Calculated properties

[r²SCAN+rVV10 with HSE06 band edges] MoS2 on BiOI (remark: this method failed a lab check: barrier for holes): valence band offset of BiOI with respect to MoS2 = -0.557 eV
[r²SCAN+rVV10] Pbam Ti9Se2(010) on Fm-3m Ir2P(111): separation work = 3.23 J/m², minimum interfacial distance = 2.38 Å, Φ(Ti9Se2) − Φ(Ir2P) = -1.03 eV
[r2SCAN] P substituting for Si at the TiN(111)/4H-SiC(0001) interface, areal density 3.05 × 10¹⁴ cm⁻² (remark: a lone dopant may differ; an idealized interface; this method failed its lab check on Si and Ge): substitutional site energy on the Si site in the interior of 4H-SiC, relative to the main interface site = 1.10 eV, energy difference between the impurity on an Si site in the fifth atomic layer of 4H-SiC and at the main interface site, E_layer 5 − E_interface = 0.84 eV, E(Si site, 3rd atomic layer of 4H-SiC) − E(main interface site) = 0.50 eV, Si-substitutional impurity energy in the first 4H-SiC atomic layer at the interface, with the main interface site as zero = 0.00 eV
[r²SCAN with hybrid band edges] a-Si0.9Hf0.1O2/Si insulator-semiconductor interface (remark: a learned potential made the glass; this method failed its lab check): electron tunneling barrier = 2.596 eV, hole tunneling barrier = 5.419 eV
[r²SCAN with HSE06 band edges] La3Te4 on InAlAs2(001) (remark: this method failed its lab check): Schottky barrier height for electrons = 0.42 eV, Schottky barrier height for holes = 0.94 eV
[r2SCAN] Mg in place of Ga at the interface of Pt(311) on GaN(10-10), 2.02×10¹⁴ per cm² (remark: an idealized interface; this method failed its lab check on Si and Ge): electron barrier change due to interface doping, ΦBn(doped) − ΦBn(clean) = 0.31 eV
[r2SCAN] crystalline Ti3VN4/a-HfO2, with 7 O/nm² at the interface (remark: a learned potential made the glass): electrode work function (WF) after interface cleavage = 6.600 eV
[r²SCAN+rVV10] C2/m TiO(20-1) on P63/mmc ScAl3C3(0001): minimum interfacial distance = 2.05 Å, interfacial dipole = 0.42 eV